Simulation summary

formula  symmetry  case  theory  mean outward relaxation of the nearest neighbours around the defect [Å]  maximum atomic displacement in the host lattice [Å]
Ca2VMnO7  Cm  neutral O vacancy (site 3 of 5), 33-atom cell  HSE06 hybrid DFT  -0.243  2.550
TeS  P2<sub>1</sub>2<sub>1</sub>2<sub>1</sub>, no. 19  neutral S antisite on the Te site (site 1 of 2), simulation box of 32 atoms  r²SCAN+D3(BJ)  -0.072  0.312
Ba<sub>2</sub>HfFeO<sub>6</sub>  Fm-3m, no. 225  neutral vacant O site, simulation box of 30 atoms  r2SCAN meta-GGA  0.136  0.273
TlMo<sub>2</sub>O<sub>2</sub>Cl<sub>7</sub>  Pmmn, no. 59  neutral vacant Cl site (site 2 of 3), simulation box of 24 atoms  r²SCAN+rVV10  0.051  2.658
In2PSb  P-1  neutral P vacancy (5-fold site), 36-atom cell  r2SCAN meta-GGA  -0.015  1.155
RhCo<sub>5</sub>Pt<sub>2</sub>  I4/mmm, no. 139  neutral vacant Rh site, simulation box of 32 atoms  r2SCAN meta-GGA  -0.043  0.050
MgNi<sub>2</sub>O<sub>4</sub>  C2/m, no. 12  neutral vacant Ni site (site 2 of 3), simulation box of 28 atoms  DFT (PBEsol)  0.201  0.494
Cd<sub>2</sub>Zn<sub>4</sub>SeTe<sub>5</sub>  P1, no. 1  neutral vacant Te site (site 5 of 5), simulation box of 24 atoms  r2SCAN meta-GGA  -0.086  1.041
Ti<sub>2</sub>CN  P3m1, no. 156  neutral vacant N site (site 3 of 3), simulation box of 48 atoms  r2SCAN meta-GGA  0.062  0.070
Cs<sub>5</sub>AgO<sub>2</sub>Te  P4/mmm, no. 123  neutral Te antisite on the Ag site, simulation box of 36 atoms  r2SCAN meta-GGA  0.111  0.111
Zr<sub>2</sub>TaNbTe<sub>8</sub>  P-3m1, no. 164  neutral vacant Zr site, simulation box of 36 atoms  r²SCAN+D3(BJ)  0.334  0.860
SiO2  P1  neutral O vacancy (site 2 of 8), 24-atom cell  DFT (PBEsol)  -0.154  0.280
TaCrAlC  P-6m2, no. 187  neutral vacant Al site (next to 6 Al and 6 Ta), simulation box of 32 atoms  DFT (PBEsol)  -0.012  0.076
Ca2Au3Zn4Al  P-4m2  neutral Al-on-Au antisite (5-fold site), 30-atom cell  r2SCAN meta-GGA  -0.033  0.089
cubic CsVF<sub>3</sub>  -  neutral vacant F site, simulation box of 40 atoms  r2SCAN meta-GGA  -0.012  0.054
InAlAsSb  Pmmn, no. 59  neutral In antisite on the As site, simulation box of 32 atoms  DFT (PBEsol)  0.047  0.216
MgSc<sub>2</sub>HfN<sub>4</sub>  P2/m, no. 10  neutral vacant Sc site (site 2 of 2), simulation box of 32 atoms  r2SCAN meta-GGA  0.117  0.135
W<sub>2</sub>S<sub>3</sub>Se  Pc, no. 7  neutral S antisite on the W site (next to 4 S and 2 Se), simulation box of 48 atoms  r²SCAN+D3(BJ)  0.058  0.124
Mo<sub>3</sub>RuFe<sub>8</sub>  P3m1, no. 156  neutral vacant Mo site (next to 12 Fe, 1 Mo and 3 Ru), simulation box of 36 atoms  r2SCAN meta-GGA  -0.006  0.051
Ir<sub>3</sub>Rh  P4/mmm, no. 123  neutral vacant Ir site (next to 12 Ir), simulation box of 32 atoms  r2SCAN meta-GGA  -0.036  0.050
Ca<sub>2</sub>AgIn  Fm-3m, no. 225  neutral In antisite on the Ag site, simulation box of 32 atoms  r2SCAN meta-GGA  0.055  0.055
UCo<sub>2</sub>Si<sub>2</sub>  Fmmm, no. 69  neutral vacant Co site, simulation box of 30 atoms  DFT (PBEsol)  -0.278  0.284
Fe<sub>3</sub>Ir  R-3m, no. 166  neutral vacant Ir site, simulation box of 32 atoms  r2SCAN meta-GGA  -0.107  0.110
Mg7Zn  P3m1  neutral Zn vacancy, 72-atom cell  r2SCAN meta-GGA  0.031  0.040